First-principles data

1. K₂GeSiB₆ (R3m): r2SCAN meta-GGA shear modulus 83.2 GPa, Young's modulus 194 GPa
2. YMn2Fe3 (P6mm): r2SCAN meta-GGA shear modulus 47 GPa, Young's modulus 118 GPa
3. Zr₂WRe₃ (P6₃/mmc): r2SCAN meta-GGA shear modulus 68 GPa, Young's modulus 187 GPa
4. (H₃O)Fe₂O(AsF₅)(AsF₆)₃F₂ (C2/m): r2SCAN+U+rVV10 shear modulus 8 GPa, Young's modulus 21 GPa
5. La2GeS (R-3m): r2SCAN+rVV10 shear modulus 37 GPa, Young's modulus 93 GPa
6. CaSnN₂ (R3̄m): r2SCAN meta-GGA shear modulus 103 GPa, Young's modulus 255 GPa
7. Ba5(BO3)3Br (C2221): r2SCAN meta-GGA shear modulus 21 GPa, Young's modulus 58 GPa
8. K₂CuMn₂(SH)S₃ (Pmc2₁): r2SCAN meta-GGA shear modulus 11 GPa, Young's modulus 29 GPa
9. BaLa2SnTe2 (C2/c): r2SCAN meta-GGA shear modulus 24 GPa, Young's modulus 60 GPa
10. Ba₃Pb₂Sn₂Ge₂ (P1̄): r2SCAN+rVV10 shear modulus 23 GPa, Young's modulus 58 GPa
11. Fe₄GaSb₃ (P6₃/mmc): r2SCAN meta-GGA shear modulus 49 GPa, Young's modulus 124 GPa
12. PbFCl-type ZrOS: r2SCAN meta-GGA shear modulus 93 GPa, Young's modulus 238 GPa
13. Sc₈Zr₃S₁₃ (P1̄): r2SCAN+rVV10 shear modulus 58 GPa, Young's modulus 145 GPa
14. FeInO₃ (R3m): r2SCAN meta-GGA shear modulus 71 GPa, Young's modulus 190 GPa
15. Fe₄Ta₂O₉ (C2): r2SCAN+U+rVV10 shear modulus 53 GPa, Young's modulus 143 GPa
16. NiRh₇S₁₂ (P1): r2SCAN meta-GGA shear modulus 78 GPa, Young's modulus 199 GPa
17. LiMn2O4 (P-4m2): r2SCAN+U shear modulus 66 GPa, Young's modulus 169 GPa; vs experimental value: LiMn2O4 (phase not stated): Young's modulus = 95.73 GPa (polycrystal, highly (111)-oriented wafer)
18. ScAu₂Zn (Fm3̄m): r2SCAN meta-GGA shear modulus 20.7 GPa, Young's modulus 59 GPa
19. Sr₄Tc₅O₁₅ (P4/m): r2SCAN meta-GGA shear modulus 91 GPa, Young's modulus 236 GPa
20. Na₂CuNiF₆ (P2₁/c): r2SCAN meta-GGA shear modulus 31 GPa, Young's modulus 82 GPa
21. Cr₂HfGeSe₆ (Fdd2): r2SCAN meta-GGA shear modulus 35 GPa, Young's modulus 84 GPa
22. ScIrZnGa (Pmn2₁): r2SCAN meta-GGA shear modulus 46.8 GPa, Young's modulus 126 GPa
23. Co₂Fe₆VO₈(PO₄)₃ (P1): r2SCAN+U shear modulus 48 GPa, Young's modulus 128 GPa
24. MgMoO₄ (P1̄): r2SCAN meta-GGA shear modulus 46 GPa, Young's modulus 123 GPa
25. Nb₃Mn₃C (I4₁md): r2SCAN meta-GGA shear modulus 117 GPa, Young's modulus 279 GPa
26. Ir₂FeGa (Cmcm): r2SCAN meta-GGA shear modulus 94 GPa, Young's modulus 250 GPa
27. TiWN₂ (Pc): r2SCAN meta-GGA shear modulus 275 GPa, Young's modulus 655 GPa
28. Ba₂CuNbO₆ (I4₁/amd): r2SCAN meta-GGA shear modulus 88 GPa, Young's modulus 221 GPa
29. CsVF₅ (Pnma): r2SCAN+U shear modulus 10 GPa, Young's modulus 26 GPa
30. HgBeTe₂ (P4₂/m): r2SCAN+rVV10 shear modulus 7 GPa, Young's modulus 17 GPa
31. β-Ca₂SiO₄ (P2₁/c): r2SCAN meta-GGA shear modulus 57 GPa, Young's modulus 145 GPa; vs experimental value: Ca2SiO4 (phase not stated): Young's modulus = 140 GPa
32. Li₂BeF₄ (Pnma): r2SCAN+rVV10 shear modulus 37 GPa, Young's modulus 92 GPa